Computed values

With HSE06 + spin-orbit coupling, we obtain for holes in Sr3GeS4 [Pmn21] a Seebeck coefficient at room temperature and a carrier concentration of 1e+18 cm⁻³ of 512 μV K⁻¹, a Seebeck coefficient at room temperature and a carrier concentration of 1e+19 cm⁻³ of 316 μV K⁻¹, a Seebeck coefficient at room temperature and a carrier concentration of 1e+20 cm⁻³ of 138 μV K⁻¹ and a Seebeck coefficient at room temperature and a carrier concentration of 1e+21 cm⁻³ of 26 μV K⁻¹.
Calculations on electron transport in Lu2MoO6 [C2/c, No. 15] with r2SCAN + spin-orbit coupling (remark: The electrons are so heavy that they may hop rather than move in bands, which the calculation assumes) yield a Seebeck coefficient at room temperature and a carrier concentration of 1e+18 cm⁻³ of -694 μV K⁻¹, a Seebeck coefficient at room temperature and a carrier concentration of 1e+19 cm⁻³ of -495 μV K⁻¹, a Seebeck coefficient at room temperature and a carrier concentration of 1e+20 cm⁻³ of -296 μV K⁻¹ and a Seebeck coefficient at room temperature and a carrier concentration of 1e+21 cm⁻³ of -92 μV K⁻¹.
Calculations on electron transport in praseodymium oxysulfide [P-3m1, No. 164] with DFT-HSE06 yield a Seebeck coefficient at room temperature and a carrier concentration of 1e+18 cm⁻³ of -494 μV K⁻¹, a Seebeck coefficient at room temperature and a carrier concentration of 1e+19 cm⁻³ of -299 μV K⁻¹, a Seebeck coefficient at room temperature and a carrier concentration of 1e+20 cm⁻³ of -125 μV K⁻¹ and a Seebeck coefficient at room temperature and a carrier concentration of 1e+21 cm⁻³ of -33 μV K⁻¹.
Calculations on electron transport in α-tellurium dioxide [P41212, No. 92] with r2SCAN + spin-orbit coupling yield a Seebeck coefficient at room temperature and a carrier concentration of 1e+18 cm⁻³ of -658 μV K⁻¹, a Seebeck coefficient at room temperature and a carrier concentration of 1e+19 cm⁻³ of -460 μV K⁻¹, a Seebeck coefficient at room temperature and a carrier concentration of 1e+20 cm⁻³ of -264 μV K⁻¹ and a Seebeck coefficient at room temperature and a carrier concentration of 1e+21 cm⁻³ of -95 μV K⁻¹.
Calculations on electron transport in ZrTi2Ni9 [R-3m, No. 166] with r2SCAN + spin-orbit coupling (remark: The undoped crystal's own electrons and holes change the coefficient by 10 μV/K or more up to 10²¹ per cm³ at 300 K, up to 10²¹ at 600 K and up to 10²¹ at 900 K, and the second set's often at heavier doping and lower temperature too. Those values, of which some even have their sign reversed, hang on the overlap, and on giving electrons and holes the same relaxation time. HSE06 gives these bands no gap) yield a Seebeck coefficient at room temperature and a carrier concentration of 1e+18 cm⁻³ of -15 μV K⁻¹, a Seebeck coefficient at room temperature and a carrier concentration of 1e+19 cm⁻³ of -15 μV K⁻¹, a Seebeck coefficient at room temperature and a carrier concentration of 1e+20 cm⁻³ of -15 μV K⁻¹ and a Seebeck coefficient at room temperature and a carrier concentration of 1e+21 cm⁻³ of -14 μV K⁻¹.
With r2SCAN + spin-orbit coupling, we obtain for hole carriers in FeGeS [P21/c, No. 14] (remark: The undoped crystal's own electrons and holes change the coefficient by 10 μV/K or more up to 10¹⁹ per cm³ at 600 K and up to 10²⁰ at 900 K, and the second set's often at heavier doping and lower temperature too. Those values, of which some even have their sign reversed, hang on the gap, and on giving electrons and holes the same relaxation time. r2SCAN usually makes a gap too narrow) a Seebeck coefficient at room temperature and a carrier concentration of 1e+18 cm⁻³ of 754 μV K⁻¹, a Seebeck coefficient at room temperature and a carrier concentration of 1e+19 cm⁻³ of 556 μV K⁻¹, a Seebeck coefficient at room temperature and a carrier concentration of 1e+20 cm⁻³ of 359 μV K⁻¹ and a Seebeck coefficient at room temperature and a carrier concentration of 1e+21 cm⁻³ of 172 μV K⁻¹.
With HSE06 + spin-orbit coupling, we obtain for electron transport in Ba2OBr2 [Ibam, No. 72] a Seebeck coefficient at room temperature and a carrier concentration of 1e+18 cm⁻³ of -424 μV K⁻¹, a Seebeck coefficient at room temperature and a carrier concentration of 1e+19 cm⁻³ of -232 μV K⁻¹ and a Seebeck coefficient at room temperature and a carrier concentration of 1e+20 cm⁻³ of -80 μV K⁻¹.
Calculations on hole carriers in SrMg2As2 [P-3m1, No. 164] with r2SCAN + spin-orbit coupling yield a Seebeck coefficient at room temperature and a carrier concentration of 1e+18 cm⁻³ of 487 μV K⁻¹, a Seebeck coefficient at room temperature and a carrier concentration of 1e+19 cm⁻³ of 293 μV K⁻¹, a Seebeck coefficient at room temperature and a carrier concentration of 1e+20 cm⁻³ of 126 μV K⁻¹ and a Seebeck coefficient at room temperature and a carrier concentration of 1e+21 cm⁻³ of 44 μV K⁻¹.
With r2SCAN + spin-orbit coupling, we obtain for electron transport in ordered SnSe0.2S0.8 [C2/m, No. 12] (remark: The undoped crystal's own electrons and holes change the coefficient by 10 μV/K or more up to 10¹⁹ per cm³ at 300 K, up to 10²⁰ at 600 K and up to 10²⁰ at 900 K, and the second set's often at heavier doping and lower temperature too. Those values hang on the gap, and on giving electrons and holes the same relaxation time. r2SCAN usually makes a gap too narrow. HSE06 gives these bands a gap of 0.13 eV) a Seebeck coefficient at room temperature and a carrier concentration of 1e+18 cm⁻³ of -171 μV K⁻¹, a Seebeck coefficient at room temperature and a carrier concentration of 1e+19 cm⁻³ of -262 μV K⁻¹, a Seebeck coefficient at room temperature and a carrier concentration of 1e+20 cm⁻³ of -97 μV K⁻¹ and a Seebeck coefficient at room temperature and a carrier concentration of 1e+21 cm⁻³ of -23 μV K⁻¹.
Calculations on hole carriers in AlGeP [P3m1, No. 156] with r2SCAN + spin-orbit coupling (remark: The undoped crystal's own electrons and holes change the coefficient by 10 μV/K or more up to 10¹⁸ per cm³ at 900 K, and the second set's often at heavier doping and lower temperature too. Those values hang on the gap, and on giving electrons and holes the same relaxation time. r2SCAN usually makes a gap too narrow. HSE06 gives these bands a gap of 1.20 eV) yield a Seebeck coefficient at room temperature and a carrier concentration of 1e+18 cm⁻³ of 390 μV K⁻¹, a Seebeck coefficient at room temperature and a carrier concentration of 1e+19 cm⁻³ of 206 μV K⁻¹, a Seebeck coefficient at room temperature and a carrier concentration of 1e+20 cm⁻³ of 80 μV K⁻¹ and a Seebeck coefficient at room temperature and a carrier concentration of 1e+21 cm⁻³ of 20 μV K⁻¹.
With HSE06 + spin-orbit coupling, we obtain for hole carriers in ZnHfO3 [R-3c, No. 167] a Seebeck coefficient at room temperature and a carrier concentration of 1e+18 cm⁻³ of 644 μV K⁻¹, a Seebeck coefficient at room temperature and a carrier concentration of 1e+19 cm⁻³ of 446 μV K⁻¹, a Seebeck coefficient at room temperature and a carrier concentration of 1e+20 cm⁻³ of 251 μV K⁻¹ and a Seebeck coefficient at room temperature and a carrier concentration of 1e+21 cm⁻³ of 87 μV K⁻¹.
Calculations on hole carriers in ordered Cd0.5Zn0.5Se0.5S0.5 [P3m1, No. 156] with HSE06 + spin-orbit coupling yield a Seebeck coefficient at room temperature and a carrier concentration of 1e+18 cm⁻³ of 439 μV K⁻¹, a Seebeck coefficient at room temperature and a carrier concentration of 1e+19 cm⁻³ of 248 μV K⁻¹, a Seebeck coefficient at room temperature and a carrier concentration of 1e+20 cm⁻³ of 104 μV K⁻¹ and a Seebeck coefficient at room temperature and a carrier concentration of 1e+21 cm⁻³ of 44 μV K⁻¹.